First-principles data

We ran r²SCAN on bismutohauchecornite (Bi2Ni9S8) and found that its G is 47 GPa and its Young's modulus is 124 GPa. When Pd3PtInAl in Pmn21 is calculated with r2SCAN+rVV10, the compression modulus is 175 GPa. We ran r²SCAN on the (118) surface plane of HfGa2-type TiAl2 and found that its surface energy is 1.76 J m⁻². When MnOs2 in P2/m is calculated with r²SCAN, the compression modulus is 263 GPa. We ran r²SCAN on Y6Hf12Ga4N9 in C2/m and found that its V/N is 16.3 Å³ per atom. When the (102) surface plane of Er2RhSi3 in Fmmm is calculated with r2SCAN+rVV10, the surface energy is 1.63 J m⁻². We ran r²SCAN on YAl2C2 in P63/mmc and found that its computed min. direct gap is 1.53 eV. We ran r²SCAN on the (100) surface plane of LiCu3AlSbO6 in C2/c and found that its surface energy is 1.03 J m⁻². We ran r²SCAN on YAgSe2 in Pnma and found that its V/N is 25.7 Å³ per atom. When Ta4Pt2C3 in P-3m1 is calculated with r²SCAN, the net magnetic moment μ is 0.00 Bohr magnetons per atom. When NaNb4O5Cl in P4/mmm is calculated with r²SCAN, the G is 63 GPa and the Young's modulus is 161 GPa. We ran r²SCAN on KBC7 in Pmmm and found that its ρ is 1.88 g/cc, its ΔE vs. competing phases is 11 meV atom⁻¹, its cohesion energy is 6.83 eV/atom and its density of states at the Fermi level is 0.00 per eV per atom. When SrCu2O4 in P4/mnc is calculated with r2SCAN+U, the V/N is 14.0 Å³ per atom. We ran r2SCAN+rVV10 on Mg5InBi4 in P-3m1 and found that its ρ is 6.22 g/cc, its ΔE vs. competing phases is 39 meV atom⁻¹, its cohesion energy is 2.42 eV/atom and its density of states at the Fermi level is 0.24 per eV per atom. We ran r²SCAN on GaBF4 in Pnma and found that its V/N is 13.9 Å³ per atom. We ran r²SCAN on CsRh2Al9 in P6/mmm and found that its G is 47 GPa and its Young's modulus is 117 GPa.